Compound & Symmetry & Theory & Real part of the dielectric constant at a wavelength of 633 nm & Absorptive part ε_2 of the complex permittivity for 633 nm light \\
\hline
La4GeAs2Te & P2/m & r²SCAN+rVV10 & 6.3 & 7.8 \\
VCr4Mn5 & P4/mmm & DFT (r2SCAN) & 5.8 & 13 \\